Calculated properties

LDA gives GaAlP2(11-20) (space group P3m1, No. 156) (t_film = 9.6 Å) an electron affinity of 4.18 eV.